monoclinic Al$_2$ScInN$_4$ (P2/m), uniaxially strained by +2.4% along [001] | GW (G₀W₀@PBEsol) | computed band gap 2.8 eV
tetragonal RuNiSi$_2$ (P4/mmm) | r²SCAN | energy of formation -0.4 eV/atom
tetragonal Na$_2$IBr (P4/mmm) | HSE06 | computed band gap 4.9 eV
trigonal SrNbSbS$_6$ (P312), uniaxially strained by -3% along [0001] | PBEsol | volume 24 Å³/atom
cubic Rb$_2$WCl$_6$ (Fm$\bar{3}$m) | r²SCAN | density of states within about 0.2 eV of the Fermi level 1.246 states/eV per atom
orthorhombic MnCoF$_4$ (Cmmm) | PBEsol | volume 12 Å³/atom
Pt2Si3 (P63/mmc), -2.25% biaxial strain in the (0001) plane, other dimensions held | PBE | computed band gap 0.0 eV
monoclinic Nb$_2$WVO$_8$ (C2/m) | MACE-MPA-0 (machine-learned potential) (remark: not the ground state; doubtful: it relaxed to a cell whose proportions differ from the given one's by over 8%; without LO-TO splitting) | top optical phonon 605 cm-1